Calculated properties

Task: estimate the r2SCAN+rVV10 result for ThZrN2I2 [Pmmn].
Answer: average electron effective mass 0.43 mₑ

Task: estimate the HSE06 hybrid DFT result for orthorhombic Sr$_{3}$GeO [Pnma].
Answer: ΔE$_{f}$ -1.46 eV per atom